First-principles data

When SnO (space group Pmn21) is calculated with r2SCAN+rVV10, the lattice constant a is 3.303 Å, the lattice parameter b is 5.763 Å, the density is 5.880 g/cm3, the mean nearest-neighbour distance is 2.117 Å, the minimum first-shell distance around O is 2.117 Å and the longest O bond length in the first coordination shell is 2.127 Å. When SnO (cubic or tetragonal) is measured, the density is 6.446 g/cm³. When tetragonal Sc2CdSi2 (space group P4/mbm) is calculated with DFT (PBEsol) (remark: without LO-TO splitting), the highest optical phonon frequency at Γ is 451 cm-1. When TaAu3 (space group P4/nmm) is calculated with DFT (PBEsol), the average volume per atom is 17.2 Å^3/atom. We ran r2SCAN+SOC on rhombohedral HfGeS2 (space group R-3m) and found that its DOS near EF (about ±0.2 eV) is 0.434 states/eV per atom and its avg. Fermi velocity vF is 6.570 10⁵ m/s. We ran DFT (r2SCAN) on rhombohedral ordered HgS0.75Se0.25 (space group R3m) and found that its minimum optical phonon frequency ω_min at the Γ point (imaginary modes negative) is 17.18 cm-1. We ran DFT (PBEsol) on trigonal NaTl2GaF6 (space group P-3m1) and found that its modulus of rigidity (Hill average) is 7.96 GPa, its E_VRH is 19.56 GPa, its C11 is 24.04 GPa, its C12 is 9.95 GPa and its C13 is -0.73 GPa. When tetragonal MoTi8 (space group I4/mmm) is calculated with DFT (PBEsol), the DOS near EF (about ±0.2 eV) is 1.917 states/eV per atom. We ran DFT (PBEsol) on rhombohedral MgZn2Be3As3H3 (space group R3) and found that its DOS near EF (about ±0.4 eV) is 0.139 states/eV per atom and its ω_max(Γ) of the simulation cell is 1530 cm-1. When monoclinic In4NSbPAs (space group Cm) (+1.5% uniaxial strain along [010]) is calculated with DFT (PBEsol), the energy relative to the unstrained structure is 0.892 meV/atom and the stress along the uniaxial loading direction (positive for tension) is 0.839 GPa. When MgO2 (space group Pa-3) (-0.5% biaxial strain in the (001) plane) is calculated with optB88-vdW, the energy relative to the unstrained structure is 0.414 meV/atom and the ⟨σ∥⟩ (tension positive) is -1.368 GPa. We ran PET-OMat-S (machine-learned potential) on monoclinic ordered Ga0.8In0.2 (space group C2/m) and found that its average volume per atom is 21.9 Å^3/atom. We ran PBEsol+D3(BJ) on tetragonal Ag2CdSiTe4 (space group I-42m) and found that its directionally averaged hole effective mass (harmonic mean) is 0.119 m₀. When trigonal GaAl2BP4 (space group P3m1) is calculated with PBEsol on HSE06 bands + SOC, the electron mobility averaged over all directions at room temperature is 142.6 cm2/V·s, the electron mobility in the ab plane at room temperature is 205.2 cm2/V·s, the c-axis component of the electron mobility tensor at room temperature is 17.35 cm2/V·s, the mean μe in the strained plane at room temperature is 205.2 cm2/V·s, the μn (300 K, normal to strain plane) is 17.35 cm2/V·s and the hole mobility at room temperature averaged over x, y and z is 140.1 cm2/V·s. We ran DFT (r2SCAN) on rhombohedral Ga5Al2P3Sb4 (space group R3m) (at 3 GPa) and found that its minimum optical phonon frequency ω_min at the Γ point (imaginary modes negative) is 30.69 cm-1. When rhombohedral ordered Ge0.375Si0.625 (space group R3m) (on the lattice of Sn3Si5) is calculated with hybrid DFT (HSE06), the computed bandgap energy is 0.81 eV. We ran DFT (r2SCAN) on Hg3SSe2 (space group P3m1) (-1.6% uniaxial strain along [11-20]) and found that its minimum optical phonon frequency ω_min at the Γ point (imaginary modes negative) is 15.20 cm-1. When rhombohedral Ti2Si3C5 (space group R3m) is calculated with PET-OMAD-S (machine-learned potential), the average volume per atom is 11.4 Å^3/atom. When tetragonal BaPd2P2 (space group P4/mmm) is calculated with DFT (r2SCAN), the DOS near EF (about ±0.2 eV) is 0.245 states/eV per atom, the orientationally averaged unscreened plasma frequency is 4.468 eV, the Drude plasma frequency for light polarized in the basal plane is 4.879 eV, the c-axis unscreened plasma energy is 3.504 eV, the ρ0λ averaged over transport directions is 22.16 10⁻¹⁶ Ω m² and the ρλ perpendicular to the c-axis is 18.44 10⁻¹⁶ Ω m². When ScInGaN3 (space group P3m1) (-0.75% uniaxial strain along [0001]) is calculated with PBEsol on HSE06 bands + SOC, the electron mobility averaged over all directions at room temperature is 302.7 cm2/V·s, the longitudinal electron mobility (parallel to stress, 300 K) is 325.2 cm2/V·s, the average μe perpendicular to the stress direction at room temperature is 291.4 cm2/V·s, the hole mobility at room temperature averaged over x, y and z is 76.29 cm2/V·s, the μh along the stress axis at room temperature is 105.1 cm2/V·s and the μp (⊥ stress, avg., 300 K) is 61.90 cm2/V·s. When rhombohedral BaGeO3 (space group R-3) (-0.5% biaxial strain in the (11-20) plane) is calculated with DFT (r2SCAN), the length of lattice vector c is 17.34 Å, the density is 6.091 g/cm3, the mean nearest-neighbour distance is 2.036 Å, the minimum first-shell distance around Ba is 2.497 Å, the longest Ba bond length in the first coordination shell is 2.500 Å and the out-of-plane strain normal to (11-20) is 0.388 %. In experiments on unstrained BaGeO3 (hexagonal), the density is 4.73 g/cm³. When orthorhombic CdHg2Zn2Se5 (space group Imm2) is calculated with PET-OMAD-S (machine-learned potential), the modulus of rigidity (Hill average) is 18.71 GPa, the E_VRH is 50.41 GPa, the Voigt-Reuss-Hill Poisson ratio ν_VRH is 0.347, the vL (polycrystal) is 3.468 km s⁻¹, the shear sound speed (polycrystalline) is 1.677 km s⁻¹ and the θD from the mean sound velocity is 189.6 K. When TaAl3 (space group Pm-3m) is calculated with SevenNet-l3i5 (machine-learned potential), the E_f is -0.25 eV atom⁻¹. As measured, TaAl3 (I4/mmm) has a formation enthalpy of -95.3 kJ/mol (298 K, Knudsen effusion mass spectrometry). When orthorhombic HfNiSi2 (space group Pmn21) is calculated with TM, the average volume per atom is 13.7 Å^3/atom. We ran LAK on orthorhombic Ba2Rh2Si5Ge (space group Amm2) and found that its computed bandgap energy is 0.00 eV. When rhombohedral Zr3SeS2 (space group R32) is calculated with r2SCAN+D3(BJ)-ATM, the ΔH_mix relative to ZrS (P-6m2) and ZrSe (P-6m2) is 20.05 meV/atom. We ran DFT (PBEsol) on rhombohedral Ga2Al2As3Bi (space group R3m) and found that its computed bandgap energy is 0.00 eV. When tetragonal KNaCd2Bi2 (space group P4mm) (on the lattice of KNaMg2Bi2) is calculated with PET-MAD-S 1.6 (machine-learned potential) (remark: without LO-TO splitting), the highest optical phonon frequency at Γ is 132 cm-1. We ran PET-OMat-S (machine-learned potential) on monoclinic Cd2SnSeS3 (space group Cm) and found that its modulus of rigidity (Hill average) is 13.06 GPa, its E_VRH is 33.43 GPa, its ω_max(Γ) of the simulation cell is 324.2 cm-1, its ΔH_mix relative to Cd2SnSe4 (I-42m) and Cd2SnS4 (I-42m) is 1.421 meV/atom, its Voigt-Reuss-Hill Poisson ratio ν_VRH is 0.280 and its vL (polycrystal) is 3.152 km s⁻¹. When monoclinic Sr2ZnO2I2 (space group C2/m) is calculated with MACE-MPA-0 (machine-learned potential) (remark: without LO-TO splitting), the highest optical phonon frequency at Γ is 633 cm-1. We ran PBEsol+DMFT on TiS (space group P-6m2) (+2.25% shear strain between [1-100] and [0001]) and found that its largest screened d-shell local moment in the paramagnetic phase is 0.051 Bohr magnetons, its largest unscreened (instantaneous) d-shell local moment is 1.580 Bohr magnetons and its ratio of the quasiparticle effective mass to the band mass is 1.194. When rhombohedral Hg2Cd3S4Se (space group R3m) is calculated with hybrid DFT (HSE06), the average volume per atom is 26.4 Å^3/atom. When monoclinic Zr2ZnSi2 (space group C2/c) is calculated with DFT (PBEsol), the modulus of rigidity (Hill average) is 94.98 GPa, the E_VRH is 233.3 GPa, the Voigt-Reuss-Hill Poisson ratio ν_VRH is 0.228, the vL (polycrystal) is 6.623 km s⁻¹, the shear sound speed (polycrystalline) is 3.931 km s⁻¹ and the θD from the mean sound velocity is 509.8 K.